Computed values

Crystal  Symmetry  Functional  Remark  net spin moment [μB per atom]
TaTiSi  P4/nmm, no. 129  r2SCAN  -  0.00
Cu₃AgLu₄O₁₂  Pm, no. 6  r2SCAN  -  0.00
PbCsPS₄  P2₁2₁2₁, no. 19  PBEsol  -  0.00
FeCuAc₂O₆  R3̄, no. 148  r²SCAN+U  -  0.30
CrFeK₆S₆  Cm, no. 8  r2SCAN  -  0.00
Mn₃CrU₂  Ama2, no. 40  PBE  -  0.07
cubic double perovskite LaNaCs₂Br₆  -  HSE06  -  0.00
ZnIr₄CrV₂  P4/mmm, no. 123  r2SCAN  -  0.00
Sn₂AuCs₃Sb₂  Cmm2, no. 35  r2SCAN  -  0.00
TlNi4S4  Cmmm  PBE  -  0.00
Ca₃SrS₄  C2/m, no. 12  HSEsol  -  0.00
CrSi₂O₆  P4₂/mnm, no. 136  r²SCAN+U  -  0.22
TiLuGe  I4/mmm, no. 139  r2SCAN  -  0.57
HgCuLiBr₄  I4̄, no. 82  r2SCAN  -  0.00
CaCdBi2  I4/mmm  r2SCAN  -  0.00
Co₄ZrP₂  P4₂/mnm, no. 136  PBEsol  the magnetic order is undecided  0.12
CrScK₂F₆  Fm3̄m, no. 225  r²SCAN+U  the magnetic order is undecided  0.50
Fe₂S₃  Cc, no. 9  r2SCAN  -  0.00
Bi₂AuBa₂  Ibam, no. 72  r2SCAN  -  0.00
NbAgSe₂  P6₃mc, no. 186  r2SCAN  -  0.00
GaCo₂Ca₂Si₃  Amm2, no. 38  r2SCAN  -  0.00
Al₃Tl₂K₂F₁₃  P1̄, no. 2  r²SCAN+rVV10  -  0.00
CsRbSn2Br6  Fm-3m  HSEsol  -  0.00
Sc₃Rb₂Cs₂F₁₃  P4/mmm, no. 123  r2SCAN  -  0.00